Simulation summary

Crystal; Case; Theory; Remark; Result
isolated neutral Cu–Ge atom pair; lowest electronic state found, relative to the separate atoms; scalar-relativistic PBE0; not checked against measurements; interatomic potential energy U(r) at r = 2 Å -1.621 eV
an isolated pair of neutral P and In atoms; lowest electronic state found, relative to the separate atoms; scalar-relativistic Hartree-Fock; not checked against measurements; "interatomic potential energy U(r) at r = 2 Å 1.540 eV; interatomic potential energy U(r) at r = 2.2 Å 0.206 eV"
isolated neutral S–Hg atom pair; lowest electronic state found, relative to the separate atoms; scalar-relativistic LDA; not checked against measurements; "interatomic potential energy U(r) at r = 0.7 Å 607.2 eV; interatomic potential energy U(r) at r = 0.8 Å 365.6 eV; interatomic potential energy U(r) at r = 0.9 Å 222.0 eV; interatomic potential energy U(r) at r = 1 Å 137.3 eV; interatomic potential energy U(r) at r = 1.1 Å 86.44 eV; interatomic potential energy U(r) at r = 1.2 Å 54.89 eV"
an isolated pair of neutral Ni and Rb atoms; lowest electronic state found, relative to the separate atoms; scalar-relativistic PBE0; not checked against measurements; "interatomic potential energy U(r) at r = 0.6 Å 931.6 eV; interatomic potential energy U(r) at r = 0.7 Å 536.9 eV; interatomic potential energy U(r) at r = 0.8 Å 300.7 eV; interatomic potential energy U(r) at r = 0.9 Å 174.6 eV; interatomic potential energy U(r) at r = 1 Å 105.2 eV; interatomic potential energy U(r) at r = 1.1 Å 64.84 eV"
isolated neutral Mn–Cu atom pair; lowest electronic state found, relative to the separate atoms; scalar-relativistic PBE0; not checked against measurements; "interatomic potential energy U(r) at r = 0.6 Å 606.2 eV; interatomic potential energy U(r) at r = 0.7 Å 339.7 eV; interatomic potential energy U(r) at r = 0.8 Å 201.8 eV; interatomic potential energy U(r) at r = 0.9 Å 123.3 eV; interatomic potential energy U(r) at r = 1 Å 76.55 eV; interatomic potential energy U(r) at r = 1.1 Å 48.32 eV"
an isolated pair of neutral Na and Ag atoms; lowest electronic state found, relative to the separate atoms; scalar-relativistic CCSD(T); not checked against measurements; "interatomic potential energy U(r) at r = 1.8 Å 1.617 eV; interatomic potential energy U(r) at r = 2 Å -0.223 eV; interatomic potential energy U(r) at r = 2.2 Å -1.090 eV"
an isolated pair of neutral B and W atoms; lowest electronic state found, relative to the separate atoms; scalar-relativistic ωB97M-V; not checked against measurements; "interatomic potential energy U(r) at r = 0.45 Å 791.6 eV; interatomic potential energy U(r) at r = 0.5 Å 576.5 eV; interatomic potential energy U(r) at r = 0.6 Å 323.2 eV"
an isolated pair of neutral C and Ne atoms; lowest electronic state found, relative to the separate atoms; scalar-relativistic CCSD(T); not checked against measurements; "interatomic potential energy U(r) at r = 2.2 Å 0.130 eV; interatomic potential energy U(r) at r = 2.4 Å 0.048 eV"
isolated neutral Te–Lu atom pair; lowest electronic state found, relative to the separate atoms; scalar-relativistic r²SCAN; not checked against measurements; "interatomic potential energy U(r) at r = 0.4 Å 8121.7 eV; interatomic potential energy U(r) at r = 0.45 Å 5578.9 eV; interatomic potential energy U(r) at r = 0.5 Å 3951.4 eV; interatomic potential energy U(r) at r = 0.6 Å 2139.5 eV; interatomic potential energy U(r) at r = 0.7 Å 1221.4 eV; interatomic potential energy U(r) at r = 0.8 Å 718.6 eV"
isolated neutral Al–Ti atom pair; lowest electronic state found, relative to the separate atoms; scalar-relativistic PBE0; not checked against measurements; "interatomic potential energy U(r) at r = 1 Å 70.41 eV; interatomic potential energy U(r) at r = 1.1 Å 45.45 eV; interatomic potential energy U(r) at r = 1.2 Å 29.15 eV; interatomic potential energy U(r) at r = 1.3 Å 19.04 eV; interatomic potential energy U(r) at r = 1.4 Å 12.61 eV; interatomic potential energy U(r) at r = 1.5 Å 8.429 eV"
an isolated pair of neutral Mn and La atoms; lowest electronic state found, relative to the separate atoms; scalar-relativistic CCSD(T); not checked against measurements; "interatomic potential energy U(r) at r = 0.9 Å 234.8 eV; interatomic potential energy U(r) at r = 1 Å 141.0 eV; interatomic potential energy U(r) at r = 1.1 Å 86.00 eV; interatomic potential energy U(r) at r = 1.2 Å 52.78 eV; interatomic potential energy U(r) at r = 1.3 Å 32.29 eV; interatomic potential energy U(r) at r = 1.4 Å 19.43 eV"
an isolated pair of neutral Br and Ir atoms; lowest electronic state found, relative to the separate atoms; scalar-relativistic Hartree-Fock; not checked against measurements; "interatomic potential energy U(r) at r = 0.35 Å 9198.3 eV; interatomic potential energy U(r) at r = 0.4 Å 6319.3 eV; interatomic potential energy U(r) at r = 0.45 Å 4461.1 eV; interatomic potential energy U(r) at r = 0.5 Å 3181.0 eV; interatomic potential energy U(r) at r = 0.6 Å 1666.7 eV; interatomic potential energy U(r) at r = 0.7 Å 943.2 eV"
isolated neutral Ar–Te atom pair; lowest electronic state found, relative to the separate atoms; scalar-relativistic r²SCAN; not checked against measurements; "interatomic potential energy U(r) at r = 3.25 Å 0.076 eV; interatomic potential energy U(r) at r = 3.5 Å 0.017 eV"
isolated neutral Ca–Tc atom pair; lowest electronic state found, relative to the separate atoms; scalar-relativistic ωB97M-V; not checked against measurements; "interatomic potential energy U(r) at r = 0.6 Å 869.1 eV; interatomic potential energy U(r) at r = 0.7 Å 520.6 eV; interatomic potential energy U(r) at r = 0.8 Å 307.2 eV; interatomic potential energy U(r) at r = 0.9 Å 184.0 eV; interatomic potential energy U(r) at r = 1 Å 114.0 eV; interatomic potential energy U(r) at r = 1.1 Å 72.32 eV"
isolated neutral V–Cu atom pair; lowest electronic state found, relative to the separate atoms; scalar-relativistic LDA; not checked against measurements; "interatomic potential energy U(r) at r = 0.5 Å 1125.7 eV; interatomic potential energy U(r) at r = 0.6 Å 580.5 eV; interatomic potential energy U(r) at r = 0.7 Å 322.7 eV; interatomic potential energy U(r) at r = 0.8 Å 190.4 eV; interatomic potential energy U(r) at r = 0.9 Å 115.5 eV; interatomic potential energy U(r) at r = 1 Å 69.99 eV"
isolated neutral C–Pt atom pair; lowest electronic state found, relative to the separate atoms; scalar-relativistic MP2; "not checked against measurements; lacks spin-orbit coupling, which matters here"; "interatomic potential energy U(r) at r = 0.8 Å 125.4 eV; interatomic potential energy U(r) at r = 0.9 Å 68.86 eV; interatomic potential energy U(r) at r = 1 Å 36.39 eV; interatomic potential energy U(r) at r = 1.1 Å 17.22 eV; interatomic potential energy U(r) at r = 1.2 Å 5.672 eV; interatomic potential energy U(r) at r = 1.3 Å -1.262 eV"
isolated neutral O–As atom pair; lowest electronic state found, relative to the separate atoms; scalar-relativistic LDA; not checked against measurements; "interatomic potential energy U(r) at r = 1 Å 30.87 eV; interatomic potential energy U(r) at r = 1.1 Å 13.60 eV; interatomic potential energy U(r) at r = 1.2 Å 3.601 eV; interatomic potential energy U(r) at r = 1.3 Å -1.985 eV; interatomic potential energy U(r) at r = 1.4 Å -4.917 eV"
an isolated pair of neutral Zn and Ge atoms; lowest electronic state found, relative to the separate atoms; scalar-relativistic r²SCAN; not checked against measurements; "interatomic potential energy U(r) at r = 2 Å -0.261 eV; interatomic potential energy U(r) at r = 2.2 Å -0.890 eV"
isolated neutral Ca–Re atom pair; lowest electronic state found, relative to the separate atoms; scalar-relativistic Hartree-Fock; not checked against measurements; "interatomic potential energy U(r) at r = 0.3 Å 8546.1 eV; interatomic potential energy U(r) at r = 0.35 Å 5714.0 eV; interatomic potential energy U(r) at r = 0.4 Å 3926.8 eV; interatomic potential energy U(r) at r = 0.45 Å 2752.8 eV; interatomic potential energy U(r) at r = 0.5 Å 1978.9 eV; interatomic potential energy U(r) at r = 0.6 Å 1096.1 eV"
isolated neutral Ar–Ti atom pair; lowest electronic state found, relative to the separate atoms; scalar-relativistic ωB97M-V; not checked against measurements; "interatomic potential energy U(r) at r = 0.2 Å 7687.0 eV; interatomic potential energy U(r) at r = 0.25 Å 4937.0 eV; interatomic potential energy U(r) at r = 0.3 Å 3255.8 eV; interatomic potential energy U(r) at r = 0.35 Å 2227.9 eV; interatomic potential energy U(r) at r = 0.4 Å 1582.8 eV; interatomic potential energy U(r) at r = 0.45 Å 1153.4 eV"
isolated neutral K–Bi atom pair; lowest electronic state found, relative to the separate atoms; scalar-relativistic ωB97M-V; not checked against measurements; "interatomic potential energy U(r) at r = 0.7 Å 752.7 eV; interatomic potential energy U(r) at r = 0.8 Å 465.2 eV; interatomic potential energy U(r) at r = 0.9 Å 300.8 eV; interatomic potential energy U(r) at r = 1 Å 200.6 eV"
isolated neutral C–Sb atom pair; lowest electronic state found, relative to the separate atoms; scalar-relativistic Hartree-Fock; not checked against measurements; interatomic potential energy U(r) at r = 1.8 Å -1.020 eV
isolated neutral Sr–Rh atom pair; lowest electronic state found, relative to the separate atoms; scalar-relativistic ωB97M-V; not checked against measurements; "interatomic potential energy U(r) at r = 1.3 Å 42.75 eV; interatomic potential energy U(r) at r = 1.4 Å 25.49 eV; interatomic potential energy U(r) at r = 1.5 Å 14.59 eV; interatomic potential energy U(r) at r = 1.6 Å 7.783 eV; interatomic potential energy U(r) at r = 1.8 Å 1.191 eV; interatomic potential energy U(r) at r = 2 Å -0.937 eV"
system of two uncharged Ga atoms in free space; lowest electronic state found, relative to the separate atoms; scalar-relativistic LDA; not checked against measurements; "interatomic potential energy U(r) at r = 2 Å -1.180 eV; interatomic potential energy U(r) at r = 2.2 Å -1.829 eV"